| formula | symmetry | case | method | remark | result |
|---|---|---|---|---|---|
| O-vacancy defect in a-Al-Sn-Zn-O of metal composition Al:Sn:Zn = 1:2:4 (atomic) | - | averaged over sites | DD-PBE0 | a learned potential made the glass; leaves out levels buried in the valence band, so may be too shallow | occupied Kohn–Sham defect level relative to the CBM, q = 0 -2.41 eV |
| Si | Fd-3m | Si-site Zr impurity at the 90-degree Shockley partial dislocation, Burgers vector 1/6⟨112⟩, line along ⟨110⟩, glide plane (111), core structure: glide set, with the single-period reconstruction, one defect per 15.4 Å of line | dielectric-dependent r2SCAN hybrid on r2SCAN geometries | the same calculation in r2SCAN missed its lab check | defect–dislocation interaction energy at defect charge q = 0, with attraction counted as positive 1.99 eV |
| interstitial B at the coincidence interface of tetragonal MoSi2(110) with Ta-terminated WC-type TaN(0001) | - | most stable interstitial site, one solute atom per 0.71 nm², matched at 4:9 surface cells, rotated by 0.1°, TaN strained by 2.8% and 2.5% | DFT (r2SCAN) | not checked against measurements; an idealized interface, with no sites tried inside the TaN | solute segregation energy from a bulk interstitial position in MoSi2 (negative for binding) -1.83 eV |
| amorphous In-Ga-Zn-O (In:Ga:Zn = 2:3:1) | - | Zn atom (neighbours O at 1.90, 1.92, 2.01 and 2.08 Å; nearest metal Ga at 3.01 Å; 2.35 Å from the defect) at an O vacancy (charge +2; the missing O was bonded to 2 In, 1 Ga and 1 Zn; nearest metals In at 2.3 Å, Zn at 2.3 Å, In at 2.9 Å, Ga at 2.9 Å and Ga at 3.4 Å) | LAK on r2SCAN geometries | such values missed their lab check; a learned potential made the glass | C_Q(⁶⁷Zn) 27.1 MHz; EFG asymmetry parameter η 0.82 |
| bare a-Al2O3 surface | - | one impact of a neutral 15 eV Ar atom, incidence along the surface normal, impact parameter 0.79 Å with respect to O at 0.6 Å depth and 0.88 Å with respect to Al at 1.2 Å depth, surface temperature 0 K, depth counted downward from the top host atom | r2SCAN molecular dynamics | the total energy wasn't well conserved; one trajectory, not a mean; a learned potential made the glass | kinetic energy of the impinging particle at a simulation time of 1.3 fs 15.02 eV; kinetic energy of the impinging particle at a simulation time of 8.9 fs 14.88 eV; kinetic energy of the impinging particle at a simulation time of 16.7 fs 13.51 eV; kinetic energy of the impinging particle at a simulation time of 25.4 fs 7.85 eV; kinetic energy of the impinging particle at a simulation time of 34.2 fs 2.23 eV; kinetic energy of the impinging particle at a simulation time of 46.5 fs 0.77 eV |
| rutile GeO2 | P42/mnm | Fe on Ge's site, net spin 3 μB at charge +1 and 2 μB at charge 0 | DFT (r2SCAN) | one charge would lose its carrier to a band; from an extrapolated curve; such barriers missed their lab check, and real ones can be far lower | activation barrier for capture of an electron at charge +1, Marcus model 1.71 eV; hole capture barrier from Marcus theory (initial charge state 0) 0.20 eV |
| wurtzite GaN | - | substitutional F on the N site next to substitutional F on the N site, charge +1, spin 1/2, about C1 symmetry, nucleus: Ga with 3 N at 1.95 to 1.99 Å, with the most spin | r2SCAN on HSE06 geometries | this charge is never the stable one; the isotropic part lacks core polarization; in a test radical the isotropic part was over 25% off the all-electron value | Fermi contact term for ⁶⁹Ga 1110 MHz; b(⁶⁹Ga) (axial hf term, A∥ = a + 2b) 49.4 MHz |
| clean Co(0001) surface | - | surface Co atom (bonded to 9 Co, and to Cl of the adsorbate; 0.1 Å above the adsorbate-free surface's top heavy atom; one of 4 alike) beside reacted WOCl4 (split into Cl3OW (on Co) and Cl (on Co)), θ = 1.19 nm⁻² | PBEsol ΔSCF on r2SCAN+rVV10 geometries | its lab check passed, but had no case like this; its calibration, in a metal, may not carry over; other products may be lower; about the mean of a spin-split line | Co 2p3/2 core-level binding energy (CLBE, Fermi-level reference, aligned to one measured peak) 778.15 eV |
| MgZn7Se8 | F-43m | substitutional Ga on the Zn site, ordered alloy, 24g Wyckoff site, 4-fold Se coordination, average bond length 2.46 Å | DD-RSH-CAM | a lower state may be missing; a further charge may be stable; this method missed its lab check | highest thermodynamically stable charge state 1 e; lowest stable net charge -1 e |
| amorphous oxide of In and Zn in the atomic ratio 2:1 | - | O atom (bonded to 1 In and 3 Zn; 2.98 Å from the defect) at an O vacancy holding one H (charge -1; as H on metal; the missing O was bonded to 2 In and 1 Zn; nearest metals In at 1.4 Å, In at 2.0 Å, Zn at 3.1 Å, Zn at 3.2 Å and In at 3.7 Å) | DFT (r2SCAN) | not checked against measurements; a learned potential made the glass; metals trap two of the electrons, and in HSE06 such forms are almost never as stable as charge +1; includes a lasting rearrangement of the glass; without the cell's charged background, about 0.2 eV higher per unit of positive charge; with the core hole its sign may differ | initial-state ΔBE(O 1s) vs. the O mean in the defect-free film -0.22 eV; defect-induced initial-state shift in the O 1s binding energy of the same atom -0.17 eV |
| SiI3OCH(CH3)2 adsorbed on the Si/Ti-terminated Ti5Si3(0001) surface | - | - | detailed balance with unit sticking on RPBE//rev-vdW-DF2 | the same calculation in rev-vdW-DF2 missed its lab check on binding energies; the program warned about an electronic state; an adsorbate has partly split | log10 of the thermal desorption rate constant k_des in s⁻¹ at 200 °C 5.7; log10 of the thermal desorption rate constant k_des in s⁻¹ at 300 °C 7.9; log10 of the thermal desorption rate constant k_des in s⁻¹ at 400 °C 9.5 |
| amorphous InGaZnO4 of low density (5.24 g/cm³) | - | O atom (bonded to 2 Ga and 1 Zn; to 2 Ga and 2 Zn without the defect; 3.95 Å from the defect) at interstitial H (charge +1; as a hydroxyl; nearest metals Zn at 2.5 Å, Zn at 2.6 Å, Ga at 3.3 Å, Zn at 3.4 Å and In at 3.4 Å) | DFT (r2SCAN) | not checked against measurements; a learned potential made the glass; includes a lasting rearrangement of the glass; without the cell's charged background, about 0.2 eV higher per unit of positive charge; with the core hole its sign may differ | initial-state ΔBE(O 1s) vs. the O mean in the defect-free film -0.70 eV; defect-induced initial-state shift in the O 1s binding energy of the same atom -0.33 eV |
| gaseous trihydrido(trimethylamine)aluminium (AlH3(NMe3)) | - | N atom (bonded to 3 C and Al), single molecule in vacuum | all-electron r2SCAN ΔSCF on r2SCAN+rVV10 geometries | its lab check passed, but lacked some of these elements | ΔEB(N 1s) relative to N bound to 3 H in NH3(g) 1.06 eV |
| heavily lead-doped 4H-SiC (P6_3mc) with 1.56% carbon-site substitution (7.6×10²⁰ cm⁻³) | - | r2SCAN cell dimensions of the dopant-free crystal, periodic neutral dopants, h site 4-fold coordinated by Si, local point group 3m, spin-orbit effects excluded | LAK on r2SCAN geometries | the same calculation in HSE06 missed its lab check; another form is close in energy, and other methods may prefer it; other states lie between the host-like edges | calculated Eg(doped) − Eg(undoped), taken between host-like band edges 0.087 eV |
| single Co adatom on the Ru_0.75Sb_0.25 top layer of Ru(0001) | - | - | transition-state theory on PBEsol | not checked against measurements; the added element's arrangement is assumed | rate constant k_hop(25 °C) per path, easiest direction 2.6 s⁻¹; rate constant k_hop(100 °C) per path, easiest direction 670 s⁻¹; rate constant k_hop(250 °C) per path, easiest direction 380000 s⁻¹; rate constant k_hop(400 °C) per path, easiest direction 1.3e+07 s⁻¹ |
| a parallel bilayer of GaSe sliding from AbbA BccB to AbbA CaaC stacking | - | at -4% biaxial strain, sites lettered from the bottom, anions in capitals | DFT (LDA) | not checked against measurements | EDW (shear wall, FK model) 0.664 eV/nm; γDW (tensile, Frenkel-Kontorova) 1.122 eV/nm; tensile DW width (FK model) 8.36 nm |